Computed values

Calculations on PtAg5 (space group P-62m) with HSE12s yield a calculated band gap of 0.00 eV.
With DFT (PBEsol), we obtain for HfWTi<sub>2</sub>C<sub>4</sub> (space group R3m) (in the TaWTi<sub>2</sub>C<sub>4</sub> lattice) a calculated band gap of 0.00 eV.
Calculations on HfSnS4 (space group P2/m) with HSE12s yield a calculated band gap of 0.86 eV.
Calculations on AuGaSSe (space group R3m) with MGGAC yield a calculated band gap of 0.00 eV.
With r2SCAN+D3(BJ), we obtain for Ge<sub>3</sub>S<sub>4</sub>Se<sub>2</sub> (space group C2/m) a calculated band gap of 0.28 eV.
Calculations on MoV<sub>2</sub>N (space group C2/m) with DFT-LDA yield a calculated band gap of 0.00 eV.
With HSE12, we obtain for L12 NbRh<sub>3</sub> ((110) plane strained biaxially by -1.5%) a calculated band gap of 0.00 eV.
With hybrid DFT (HSE06), we obtain for Zr<sub>2</sub>AlB<sub>6</sub> (space group R-3m) a calculated band gap of 0.00 eV.
With DFT-LDA, we obtain for AgHg<sub>2</sub>GaTe<sub>4</sub> (space group I-42m) a calculated band gap of 0.00 eV.
Calculations on Pb<sub>2</sub>CdSnSe<sub>4</sub> (space group R-3m) with hybrid DFT (HSE06) yield a calculated band gap of 0.63 eV.
Calculations on WMoRu<sub>4</sub>Rh<sub>2</sub> (space group Amm2) with LAK yield a calculated band gap of 0.00 eV.
Calculations on SrAuIn<sub>2</sub>Ge (space group I4mm) with AM05 yield a calculated band gap of 0.00 eV.
Calculations on MoRu<sub>2</sub> (space group C2/c) (in the MoNi<sub>2</sub> lattice) with AM05 yield a calculated band gap of 0.00 eV.
Calculations on TaW<sub>2</sub>Mo (space group Imm2) with hybrid DFT (HSE06) yield a calculated band gap of 0.00 eV.
Calculations on CdSbP (space group I212121) (on the lattice of CdAsP) with hybrid DFT (HSE06) yield a calculated band gap of 0.72 eV.
Calculations on RhNiSb (space group P4/nmm) with hybrid DFT (HSE06) yield a calculated band gap of 0.00 eV.
Experiment gives Au5Sn (R32) at ambient pressure a band gap of 0 eV (a metal, no gap). Calculations on ζ′-Au<sub>5</sub>Sn (under 15 GPa pressure) with hybrid DFT (HSE06) yield a calculated band gap of 0.00 eV.
Calculations on Li6YLuAs4 (space group C2/m) (+2% biaxial strain in the (100) plane) with hybrid DFT (HSE06) yield a calculated band gap of 0.65 eV.
With hybrid DFT (HSE06), we obtain for NiAl<sub>2</sub> (space group Pnnm) (in the NiSi<sub>2</sub> lattice) a calculated band gap of 0.00 eV.
With DFT (PBEsol), we obtain for BiMoN<sub>3</sub> (space group Cmcm) (ε<sub>biax</sub> = -3% in the (001) plane, all other strains zero) a calculated band gap of 0.15 eV.
With hybrid DFT (HSE06), we obtain for CaTlInBrCl<sub>3</sub> (space group Cm) a calculated band gap of 4.06 eV.
Calculations on Li2MgHfSe4 (space group P2/m) with SCAN0 yield a calculated band gap of 2.43 eV.
Calculations on KBO<sub>2</sub> (space group I-42d) with DD-r2SCANH yield a calculated band gap of 10.39 eV.
Calculations on LiHfRhGe (space group F-43m) with DFT (PBEsol) yield a calculated band gap of 1.64 eV.
Calculations on SrAg<sub>4</sub>P<sub>2</sub> (space group R-3m) with DFT (PBEsol) yield a calculated band gap of 0.00 eV.
With DFT (PBEsol), we obtain for Ga<sub>3</sub>AlPBiAs<sub>2</sub> (space group Pm) a calculated band gap of 0.00 eV.
Calculations on TiCrSe<sub>2</sub> (space group P-31m) with TM (remark: doubtful) yield a calculated band gap of 0.00 eV.
Calculations on LaHSe<sub>2</sub> (space group P2<sub>1</sub>/m) with HSE12s yield a calculated band gap of 2.82 eV.
Calculations on ordered Ga<sub>0.5</sub>Al<sub>0.5</sub>N (space group P4/mmm) (under 12 GPa pressure) with hybrid DFT (HSE06) yield a calculated band gap of 2.91 eV.
With LMBJ, we obtain for KMgBiCl<sub>6</sub> (space group P312) a calculated band gap of 4.98 eV.
Calculations on VMoNbS<sub>6</sub> (space group Cm) ((001) plane strained biaxially by -1%) with HSE06+D3(BJ) yield a calculated band gap of 0.00 eV.
Calculations on Pb<sub>4</sub>HgZnTe<sub>6</sub> (space group P3m1) with hybrid DFT (HSE06) yield a calculated band gap of 1.05 eV.